Computed values

BaCo₄Sn₁₂ [Im-3] | r²SCAN | mean Bader basin volume (Ba): 25.8 Å³ | mean Bader basin volume (Co): 15.6 Å³ | mean Bader basin volume (Sn): 26.0 Å³
B11 TiAg | r²SCAN | electrons outside the atoms per formula unit: 0.02
SrNi6Ga12 [R-3m] | r²SCAN | nearest neighbours (Ni–Ga): 2.37 Å | nearest neighbours (Sr–Ga): 3.22 Å
Li₃Ag₅F₈ [R-3m] | r²SCAN | volume: 12 Å³ per atom
PuTeBr [Cmcm] | r²SCAN+rVV10 | energy of formation: -1.6 eV per atom
LaPtSb [P3m1] | r²SCAN+rVV10 | interband ε2 (0.5 eV): 13 | interband ε2 (0.75 eV): 7.8 | interband ε2 (1 eV): 5.2 | interband ε2 (1.25 eV): 11 | interband ε2 (1.5 eV): 33 | interband ε2 (2 eV): 11
AgCdInSe₃ [Cm] | r²SCAN+rVV10 | field gradient Vzz (Ag): 2.81 ×10²¹ V/m² | field gradient's asymmetry (Ag): 0.01 | field gradient Vzz (Cd): 2.99 ×10²¹ V/m² | field gradient's asymmetry (Cd): 0.95 | field gradient Vzz (In): -6.40 ×10²¹ V/m² | field gradient's asymmetry (In): 0.32
cubic Laves phase HfFe₂ | r²SCAN | states at Fermi level with spin-orbit coupling: 0.47 per eV per atom | cohesive energy with spin-orbit coupling: 5.34 eV/atom
Li2PdPb2 [Fddd] | r²SCAN | energy of formation: -0.4 eV per atom
La₃Bi [Pm-3m] | r²SCAN+rVV10 | nearest neighbours (La–Bi): 3.56 Å | nearest neighbours (La–La): 3.56 Å
La6CoIn2Ga [R-3] | r²SCAN | electrons per atom (filled shells, Ga 4p): 2.0 | band centre from the Fermi level (filled shells, Ga 4p): -1.50 eV
FrGdHgS3 [Cmcm] | r²SCAN+rVV10 | electron density of states mass: 0.34 m_e | effective density of conduction states at 300 K: 5e+18 per cm³ | distance to the next conduction band of its spin: 0.53 eV | hole mass: 1.4 m_e | hole density of states mass: 2.0 m_e | effective density of valence states at 300 K: 6.9e+19 per cm³
La4N2Te2Se [C2/m] | r²SCAN+rVV10 | elastic constant (C11): 94.5 GPa | elastic constant (C12): 29.8 GPa | elastic constant (C13): 24.7 GPa | elastic constant (C22): 104 GPa | elastic constant (C23): 35.4 GPa | elastic constant (C33): 97.5 GPa
BaAu4Sn6 [P-6m2] | r²SCAN | absorption of a small sphere in water (400 to 700 nm): 12 μm²/μm³ | absorption of a small sphere in water (700 to 1350 nm): 3.0 μm²/μm³
Y₄AuGaO [Cmcm] | r²SCAN | resistivity times mean free path along worst axis: 220 ×10⁻¹⁶ Ω m²
La2CuAgSi2 [P-6m2] | r²SCAN | absorption of a small sphere in water (400 to 700 nm): 16 μm²/μm³ | absorption of a small sphere in water (700 to 1350 nm): 5.3 μm²/μm³